rhombohedral (N₂O)(CF₄)₂(PF₅)₅ (R3m, rhombohedral)
functional: DD-r2SCANH
DD-r²SCANH Eg(min. direct) − Eg(fundamental): 0.00 eV

monoclinic LiZr₂N₃ (C2/c, monoclinic)
functional: DD-r2SCANH with spin-orbit coupling
DD-r²SCANH Eg(min. direct) − Eg(fundamental): 0.31 eV